Simulation summary

Compound & System & Functional & Remark & Quadrupole coupling C_Q of ⁶⁷Zn [MHz] \\
\hline
amorphous InGaZnO4 of low density (5.53 g/cm³) & Zn atom (bonded to 4 O at 1.89 to 2.01 Å), defect-free, quenched sample 4 & r²SCAN with semicore states & such values missed their lab check; a learned potential made the glass & -18.8 \\